Simulation summary

## SrPd6Sb4 [P-6m2]
r²SCAN results
compression modulus: 112 GPa

## Ni7SiAs2P2 [No. 139]
r²SCAN results
zz component of the Si electric-field-gradient tensor in its principal axis system: 0.39 ×10²¹ V/m²
η_Q(Si): 0.00
zz component of the As electric-field-gradient tensor in its principal axis system: -2.72 ×10²¹ V/m²
η_Q(As): 0.00
As NQCC (absolute value): 20.4 MHz
maximum arsenic nuclear quadrupole resonance (NQR) frequency: 10.2 MHz

## Y2Sc [No. 8]
r²SCAN results
(ρλ)_max (worst transport axis): 29.5 ×10⁻¹⁶ Ω m²
spin polarization of the current: 13 %

## AlSeCl7 [No. 1]
r2SCAN+rVV10 results
stiffness coefficient c11: 23.7 GPa
stiffness coefficient c12: 9.1 GPa
stiffness coefficient c13: 7.0 GPa
stiffness coefficient c22: 22.2 GPa
stiffness coefficient c23: 7.4 GPa
stiffness coefficient c33: 22.8 GPa